BaSrAgGe₃ (Fmmm)
functional: r²SCAN
reflectance (450 nm): 40 %
reflectance (550 nm): 44 %
reflectance (633 nm): 45 %
reflectance (650 nm): 44 %

Ca₁₁AlP₉ (Iba2)
functional: r²SCAN
electron density of states mass: 4.0 m_e
effective density of conduction states at 300 K: 2e+20 per cm³
distance to the next conduction band: 0.02 eV
hole mass: 0.57 m_e
hole density of states mass: 0.57 m_e
effective density of valence states at 300 K: 1.1e+19 per cm³